Calculated properties

[r²SCAN] Sc2TiIr3 in P4/mmm, #123: ⟨q_Bader⟩(Sc) = 1.62 e, ⟨q_Bader⟩(Ti) = 1.61 e, ⟨q_Bader⟩(Ir) = -1.62 e
[r²SCAN] Zr6ON2 in Pnnm, #58: ⟨q_Bader⟩(Zr) = 0.93 e, ⟨q_Bader⟩(O) = -1.49 e, ⟨q_Bader⟩(N) = -1.94 e
[r2SCAN+rVV10] C6H10N8O8Zn3 in P2_1/c, #14: ⟨q_Bader⟩(Zn) = 1.37 e, ⟨q_Bader⟩(C) = 0.93 e, ⟨q_Bader⟩(O) = -1.26 e, ⟨q_Bader⟩(N) = -0.47 e, ⟨q_Bader⟩(H) = 0.42 e
[r²SCAN] YAu4Bi in F-43m: ⟨q_Bader⟩(Y) = 1.87 e, ⟨q_Bader⟩(Au) = -0.47 e, ⟨q_Bader⟩(Bi) = 0.01 e